Calculated properties

LAK on r²SCAN geometries predicts that a Ga atom (bonded to 4 O at 1.82 to 1.85 Å) in amorphous InGaZnO₄ with a low mass density of 5.53 g cm⁻³ (defect-free quenched configuration #8) (remark: such values missed their lab check; a learned potential made the glass) has a C_Q(⁷¹Ga) of -7.4 MHz. HSE06 on r²SCAN geometries gives a Ga atom (bonded to 5 O at 1.89 to 2.11 Å) in a-Ga₂O₃ (defect-free quenched configuration #3) (remark: such values missed their lab check; a learned potential made the glass) a C_Q(⁷¹Ga) of 18.7 MHz.